Simulation summary

r²SCAN gives a single aluminum vacancy near the interface of fully strained Al₀.₅Ga₀.₅N on (0001)-oriented GaN (3.5 Å into the Al0.5Ga0.5N from interface 2, the N face, (000-1), of GaN against Al0.5Ga0.5N, at a site bonded to 4 N, Fermi level at the VBM of GaN, against fcc Al) (remark: one site in one model; a broken-symmetry spin state; not checked against measurements) an E_f (q = +1) of 9.47 eV.
HSE06 predicts that oxygen interstitial close to the amorphous Al₂O₃/amorphous InGaZnO₄ interface (6.0 Å into the amorphous InGaZnO4 from interface 2, bonded to 2 O at charge +2, bonded to 1 Ga + 3 In + 1 Zn at charge -2, Fermi level at the VBM of amorphous InGaZnO4, against O2 molecules) (remark: one site in one model; not converged with the cell's size; not checked against measurements) has an E_f (q = +1) of 0.06 eV.
r²SCAN gives O_i near the interfaces of Hf₀.₅Zr₀.₅O₂ with a SiO₂ interlayer on Si(001) (2.8 Å into the amorphous Hf0.5Zr0.5O2 from interface 2, the first interface of SiO2 with Hf0.5Zr0.5O2, bonded to 2 Hf + 1 Zr at charge -2, Fermi level at the VBM of Si, against O2 molecules) (remark: one site in one model; the defect moves or rebonds away from this site; not checked against measurements) an E_f (q = -2) of -3.13 eV.
HSE06 predicts that interstitial H near the interface of HfO2 on Ga-terminated GaAs(001) (0.1 Å into the amorphous HfO2 from interface 2, the lower cation-terminated (001) face of GaAs against HfO2, bonded to 1 O at charge +1, bonded to 1 Ga + 1 Hf at charge -1, Fermi level at the VBM of GaAs, against H2 molecules) (remark: one site in one model; the H stays a proton, with its electrons on the stack's own atoms; not checked against measurements) has an E_f (q = 0) of 1.25 eV.